## TiSi₂O₆ (space group C2, no. 5), P atom occupying an O lattice site (P_O) (site 3 of 3), on 1 of 24 sublattice sites
r2SCAN results
calculated gap between filled and empty levels: 1.520 eV

## Cd2Zn2SiGeS8 (space group C2/m)
PBEsol results
calculated gap between filled and empty levels: 0.084 eV

## SnSiGe₂ (space group Pm, no. 6), neutral Ge vacancy (V_Ge) (site 6 of 6), 24-site supercell
PBEsol results
calculated gap between filled and empty levels: 0.000 eV

## Ga₈As₇Sb (space group Cm, no. 8)
PBEsol results
calculated gap between filled and empty levels: 0.000 eV